First-principles data

second intermediate in the aqueous cleavage of the Si-O bond of Si(NHSiH3)2(OH)-OSiH3 (a cluster model of silicon oxynitride) by water (helped by H3PO4), 3 further explicit waters, etchant at 1 mol/L, associative path; at this point: adduct
functional: B3LYP-D4/C-PCM
Si-O distance (bond to the leaving group): 1.662 Å

hydroxylated monoclinic HfO2(-111), with 2.3 terminal OH, 2.3 bridging OH and 2.3 H2O per nm², surface Hf atom (bonded to 7 O; 2.6 Å below the surface's top heavy atom; one of 9 alike)
functional: r2SCAN ΔSCF on r2SCAN+rVV10 geometries
remark: its lab check passed, but had no case like this; its calibration, in a metal, may not carry over; less sure for a transition metal in a compound
core-level Hf 4f7/2 binding energy (from the vacuum level, calibrated to one measured line): 21.05 eV

gaseous Y(MeCp)⁻, anion of: (methylcyclopentadienyl)yttrium
functional: ωB97M-V//ωB97X-D3(BJ)
ground-state spin multiplicity: 2

(21-31) boundary between twin-related grains of close-packed hexagonal Os
functional: PBEsol + Landauer transport
remark: the same calculation in r2SCAN missed its lab check
specific resistance: 1.22 fΩ m²
mean electron reflection probability: 60.0 %
Landauer conductance per area: 0.4917 ×10¹⁵ S/m²

hydrolytic B-O cleavage of B(OH)2-OSi(OH)3 (a cluster representing borosilicate glass) by aqueous acid (H3O⁺), no further explicit waters, etchant at 1 mol/L, associative path
functional: LC-ωPBE-D3(BJ)/SMD//B3LYP-D4
remark: this method missed its lab check; the change with temperature is unreliable; with so few waters the separated reactants lie too high, so the etchant seems too reactive
log10 of the Eyring rate per bond in s⁻¹ (80 °C, 1 mol/L of etchant): 0.8
log10 of the Eyring rate per bond in s⁻¹ (160 °C, 1 mol/L of etchant): 2.5

V in Im-3m, r2SCAN structure
functional: HSE06
ballistic conductance per area (across the (001) plane): 2.16 ×10¹⁵ S/m²
ballistic conductance per area (across the (110) plane): 2.06 ×10¹⁵ S/m²
ballistic conductance per area (across the (111) plane): 2.06 ×10¹⁵ S/m²

fluorine interstitial defect in amorphous In-Ga-Zn oxide of metal composition In:Ga:Zn = 2:1:3, at a site where it rests at charge -1 as a fluoride ion, with F bonded to Zn at 1.94 Å, In at 2.35 Å, Fermi level at the conduction band minimum, against ½F2
functional: HSE06
remark: a learned potential made the glass; not checked against measurements; one site in one model
formation energy (charge -1): -2.80 eV

gaseous Ga(OiPr), name: isopropoxogallium
functional: r2SCAN-D4//ωB97X-D3(BJ)
remark: not checked against measurements
vertical ionization energy: 8.81 eV
adiabatic ionization energy: 8.61 eV

the intermediate in the aqueous oxidation of the Si-Si bond of Si(OH)F2-SiH3 (a cluster model of silicon) by H2O2, 3 further explicit waters, etchant at 1 mol/L, multistep oxidation; at this point: adduct
functional: ωB97M-V/SMD//B3LYP-D4
Si-Si Wiberg bond order (bond to the leaving group): 0.85
intrinsic atomic orbital charge on the central Si: 1.61 e
intrinsic atomic orbital charge on the leaving Si: 0.27 e

a free-standing (100) film of 6 cation layers cut from polar orthorhombic (Pca21) Hf0.5Zr0.5O2, polar axis c, Hf and Zr in alternate planes, 1×2 cell, bare, doped with 2 Y for Hf and 1 O vacancy per 51 Å² cell, dopants in the outermost cation layer at the face with the lower vacuum level before doping
functional: LDA on r2SCAN+rVV10 geometries
remark: the same calculation in r2SCAN+rVV10 missed its lab check; the doped film is only metastable; the doped film is only metastable with the dopants in the middle
segregation energy from the film's middle (negative if favorable): -0.527 eV per Y

intermediate in the aqueous cleavage of the Ga-Sb bond of GaCl2(H2O)-SbH2 (a cluster model of GaSb) by acid hydrolysis with H3O⁺, 3 further explicit waters, etchant at 1 mol/L, hydrolysis; at this point: with the bond whole and no new group other than water on the metal
functional: ωB97M-V/SMD//B3LYP-D4
Ga-Sb Wiberg bond order (bond to the leaving group): 0.80
intrinsic atomic orbital charge on the central Ga: 0.80 e
intrinsic atomic orbital charge on the leaving Sb: 0.75 e

dissociative electron capture by gaseous TiCl2Br2 to give TiCl2Br + Br⁻
functional: B2GP-PLYP-D3(BJ)//ωB97X-D3(BJ)
remark: not checked against measurements
thermochemical threshold energy at 0 K: 0.22 eV

the aqueous reaction H3PO4 + Si(OSiH3)3(OP(O)(OH)2) → Si(OSiH3)2(OP(O)(OH)2)2 + SiH3(OH), undissociated molecules at 1 mol/L in pure water, no explicit solvent
functional: LC-ωPBE-D3(BJ)/SMD//B3LYP-D4
remark: checked against only a few measurements
Gibbs energy of reaction at 25 °C: -4.1 kJ/mol

surface reaction RhCl(PF3)2_ads → Rh(PF3)2_ads + Cl_ads on Rh(111) with 6.4 × 10¹⁴ cm⁻² of preadsorbed Cl, 1.57 nm² cell
functional: harmonic transition-state theory on rev-vdW-DF2
remark: this method missed its lab check on clean surfaces' barriers; any barrier to entering the layer is left out; may be too fast, as any rise to the separated fragments isn't counted
log10 of the reaction probability per collision from the gas (300 °C, if the layer doesn't block it): 0.0

the gas-phase oxidative addition RhCl(CO)2 + SiH2Cl2 → Rh(SiH2Cl)Cl2(CO)2
functional: transition-state theory with Eckart tunneling on r2SCAN-D4//ωB97X-D3(BJ)
remark: the same calculation in ωB97M-V missed its lab check on rates; overstated, as the saddle lies below the reactants; may be far slower at low pressure
log10 of the rate constant in cm³ molecule⁻¹ s⁻¹ (100 °C, high-pressure limit): -11.4
log10 of the rate constant in cm³ molecule⁻¹ s⁻¹ (200 °C, high-pressure limit): -12.3
log10 of the rate constant in cm³ molecule⁻¹ s⁻¹ (300 °C, high-pressure limit): -12.8
log10 of the rate constant in cm³ molecule⁻¹ s⁻¹ (400 °C, high-pressure limit): -13.2

AsH3 adsorbed on Ge(100)-(2×1), with one Cl on each dimer atom, coverage 0.78 per nm², intact
functional: RPBE-D3//r2SCAN+rVV10
remark: not checked against measurements
adsorption energy (negative if bound): -0.15 eV

sp²-hybridized amorphous BN, one Ne atom, at one cell's bottleneck, in a ring of 7 B and 7 N atoms, centred 1.63 Å from the nearest atom of the undisturbed glass, closest contact Ne to N 2.33 Å
functional: r2SCAN on r2SCAN+rVV10 geometries
remark: not checked against measurements; the glass is a bond-switching model; bonds of the glass change
barrier to permeation (highest point of the easiest path through the glass, relative to the free gas): 1.71 eV
barrier to diffusion (highest point of the easiest path through the glass, relative to the lowest site): 1.79 eV

alpha-quartz SiO2, oxygen self-interstitial (O_i), net spin 1 μB at charge +1 and 0 μB at charge 0, in a metastable form at charge +1
functional: HISS
remark: such values missed their lab check
emission width at 0 K (electron capture at charge +1): 0.79 eV

gas-phase ion-pair formation e⁻ + Zr(CH2Ph)Cl3 → ZrCl3⁻ + CH2Ph⁺ + e⁻
functional: B2GP-PLYP-D3(BJ)//ωB97X-D3(BJ)
remark: not checked against measurements; a ground state's spin is unsure; spin-contaminated
thermochemical threshold energy at 0 K: 8.70 eV

Ir in Fm-3m, free-standing (100) slab, 0.77 nm thick,, 4 atomic layers, with 6.7 N atoms/nm² adsorbed in an ordered layer on the top face, 300 K, current along [001]
functional: RPBE on rescaled r2SCAN geometries
remark: not checked against measurements
ballistic conductance per width (Fermi level shifted by -0.2 eV): 14.4 G₀/nm
ballistic conductance per width (Fermi level shifted by -0.1 eV): 14.6 G₀/nm
ballistic conductance per width (Fermi level shifted by +0.1 eV): 13.6 G₀/nm
ballistic conductance per width (Fermi level shifted by +0.2 eV): 15.1 G₀/nm

Cu (111), bare, reaction RuO4 → RuO4* (between the inhibitors) at a full inhibitor layer of benzotriazole (bound by benzotriazole → C6H4N3* + ½ H2; 4.7 per nm²), 1.48 nm² cell
functional: rev-vdW-DF2//r2SCAN+rVV10
remark: not checked against measurements; the inhibitors move aside, over an unknown barrier; the top may be a constrained point on the way into the layer
transition-state energy (relative to the separated reactants): 1.03 eV

short-circuited V(001)/PbTiO3(001)/V(001) capacitor with a tetragonal P4mm film, 17 cation planes thick, ending in TiO2, bcc V strained to fit the film, abrupt single-domain model, at the interface that the polarization points away from
functional: r2SCAN+rVV10
remark: not checked against measurements; the electrode is strained by up to 7.9%
areal density of contacts from the film's O to the electrode's V: 13.3 per nm²
shortest length of contacts from the film's O to the electrode's V: 1.89 Å
mean length of contacts from the film's O to the electrode's V: 1.89 Å
areal density of contacts from the film's Ti to the electrode's V: 26.6 per nm²
shortest length of contacts from the film's Ti to the electrode's V: 3.02 Å
mean length of contacts from the film's Ti to the electrode's V: 3.02 Å

InN in P63mc, (0001) I1 intrinsic stacking fault
functional: PBEsol on r2SCAN geometries
step in an electron's potential energy across the fault (going towards the cation face): -0.085 eV

CH3CH* fragmentation step giving CH3* + CH* on a NiSi(111) slab with an Ni/Si mixed termination
functional: rev-vdW-DF2
C-C distance in the transition state (breaking bond): 2.08 Å
magnitude of the transition state's imaginary frequency (rigid slab): 434 cm-1
net Bader charge on the adsorbate in the transition state: -1.31 e
zero-point correction to the forward barrier: -0.08 eV